a mean-field microkinetic model on rev-vdW-DF2 (worse than guessing on published processes) run on TiF4/Al(CH3CH(CH2)CH3)3 thermal ALD process for Al3Ti on the Al-terminated Al3Ti(110) surface, doses: 10 Pa for 2 s then 100 Pa for 10 s, with 5 s purges (remark: this model missed its lab check; the cycles deposit an excess of the co-reactant's metal; the co-reactant alone keeps depositing its own metal) finished: net Al GPC at 100 °C = 31 atoms/nm², net Ti GPC at 100 °C = 0.13 atoms/nm²
harmonic transition-state theory on rev-vdW-DF2 run on CH2C(ads) → CHC(ads) + H(ads) on Ni-terminated δ-Ni2Si(100) (axes b < a < c) (remark: this method missed its lab check on barriers) finished: log10 of the forward rate constant in s⁻¹ at 200 °C = 2.7, log10 of the forward rate constant in s⁻¹ at 300 °C = 4.7, log10 of the forward rate constant in s⁻¹ at 400 °C = 6.1, 300 °C reverse rate constant per site at unit coverages, log10(k/s⁻¹) = 8.2
RPBE run on WC-type tantalum mononitride, indium substituting for tantalum (remark: not checked against measurements) finished: defect relaxation volume = 5.1 Å³, dE_f/dε for biaxial strain in the (001) plane, tension positive = -133 meV/%, formation energy change per unit tensile strain under [100] uniaxial stress = -47 meV/%
r2SCAN on r2SCAN+rVV10 geometries run on amorphous Si28B6P4O75 (BPSG, 3 B : 2 P : 14 Si), reaction P-O + HF → P-F + H-O of one molecule with one P-O bond, reaction at the bond whose TS lies lowest of those examined (remark: barely checked against measurements; the glass is a bond-switching model; probably about 0.2 eV too low, to judge by coupled cluster on molecules; the molecule may have easier ways to react; a higher saddle may lie on the way; the H passes by way of another atom) finished: activation energy E_a from the lowest-energy pre-reaction state at the bond = 1.02 eV
r2SCAN+rVV10 run on Nb substituting for Ti at the 180° domain wall on (100) in tetragonal PbTiO3, pseudomorphic to SrTiO3, q = +1, defect coordinates (0.5, 0.5, 0.5) referred to the non-polar parent structure, defect coverage of one per 65 Å² of wall (remark: not checked against measurements; uncorrected for its images' field, which can attract the wall) finished: energy of attraction between the defect and the domain wall (negative if they repel) = 0.029 eV, absolute value of the defect energy difference between the two domains = 0.000 eV
CCSD(T)//PBE0-D3(BJ) run on gas-phase reaction GeH3(hmds) → GeH2 + SiMe3(NHSiMe3), hmds: bis(trimethylsilyl)amido (remark: not checked against measurements) finished: one-step activation enthalpy at 298 K = 223.8 kJ mol⁻¹
PBE0-D3(BJ)//ωB97X-D3(BJ) run on the gas-phase dissociative electron attachment e⁻ + InH2(NHMe) → InH(NHMe) + H⁻ (remark: not checked against measurements) finished: reaction threshold energy from thermochemistry at 0 K = 2.35 eV
ωB97M-V/SMD//B3LYP-D4 with no outer waters run on aqueous [MnCl(H2O)5]⁺ ion, octahedrally coordinated, sextet spin state finished: WBI of the Mn-Cl bond = 0.31, smallest Wiberg bond order among the Mn–OH2 bonds = 0.13, WBI_max(Mn–OH₂) = 0.14
LC-ωPBE run on a Si dangling bond (backed by one Ge, one O and one Si) near the interface of HfO2/SiO2 on Si0.5Ge0.5(001) strained to Si, 0.4 Å into the Si0.5Ge0.5 from interface 4, the lower (001) face of Si0.5Ge0.5 against SiO2, total charge 0, reaction: Si• + H2 → Si-H + H (remark: one path at one site in one model; the released atom ends up bonded, not free; the same calculation in HSE06 missed its lab check) finished: relative energy of the initial state (zero: separated neutral dangling bond and H2 gas molecule) = -0.11 eV, apparent activation energy relative to the separated neutral dangling bond and gas-phase H2 = 0.87 eV, ΔE of reaction, isolated reactants to isolated products = 0.77 eV
LAK on r2SCAN geometries run on amorphous In-Ga oxide (In:Ga = 1:2), Ga atom (bonded to 4 O at 1.81 to 1.93 Å), defect-free, quenched sample 2 (remark: such values missed their lab check; a learned potential made the glass) finished: ⁷¹Ga NMR quadrupolar coupling parameter C_Q = -23.0 MHz
optB88-vdW//rev-vdW-DF2 run on CCHC(C)CHCHCC adsorbed on Ru(0001) with a precoverage of 3.9 CO nm⁻², A = 1.02 nm² (remark: the same calculation in rev-vdW-DF2 missed its lab check on clean surfaces) finished: formation energy with CH4(g) and H2(g) as reference states = 8.70 eV, adsorption energy difference from the bare surface (positive if weaker) = 0.17 eV
ωB97X-D3(BJ) run on gaseous NbOF⁻, quartet, anion of: fluorooxoniobium (remark: a ground state's spin is unsure) finished: Hirshfeld atomic charge of Nb = -0.01 e, Hirshfeld atomic charge of O = -0.58 e, Hirshfeld atomic charge of F = -0.41 e, Hirshfeld N_α − N_β for the Nb atom = 2.97, Hirshfeld N_α − N_β for the O atom = -0.01, Hirshfeld N_α − N_β for the F atom = 0.04
ωB97M-V//ωB97X-D3(BJ) run on gaseous W(O)Me⁻, triplet, anion of: methyloxotungsten (remark: the singlet is spin-contaminated, so the true gap is probably about twice this) finished: ΔE_elec(singlet − triplet) = 0.33 eV
r2SCAN+rVV10 run on 2-atom platinum nucleus on the surface of monolayer WS2, minimum-energy surface-parallel geometry finished: shortest Pt-Pt internuclear distance in the cluster = 2.63 Å, d_min to surface S = 2.15 Å, cluster charge by Bader (QTAIM) partitioning = -0.06 e, net Hirshfeld spin moment of the cluster = 0.0 μ_B, cluster–support adhesion energy, E_adh (gas-phase cluster fixed in the adsorbed geometry as reference, positive for binding) = 3.19 eV
r2SCAN+rVV10 run on organosilica glass (SiCOH) with Si:CH3 = 3:1 (model composition Si30C10O55H30), one H2O molecule, saddle point at a single cell's diffusion bottleneck, whose center is 1.13 Å from the closest atom of the guest-free glass, closest contact d(H–O) = 1.84 Å (remark: the glass is a bond-switching model) finished: 7th highest harmonic frequency of the guest (host atoms fixed) = 220 1/cm, 8th highest harmonic frequency of the guest (host atoms fixed) = 180 1/cm
r2SCAN + T-matrix and Boltzmann transport run on diamond (carbon), substitutional yttrium dopant, neutral charge state, 1 unpaired electron, defect concentration 1 × 10²⁰ cm⁻³ (remark: this method missed its lab check; leaves out scattering by the defect's spin or reorientation; rough, as a distortion around the defect is nearly unstable) finished: lattice thermal conductivity at 300 K with defect scattering from the mass difference only = 565 W/m·K, phonon thermal conductivity at 300 K with defect-induced force-constant changes but no mass difference = 406 W/m·K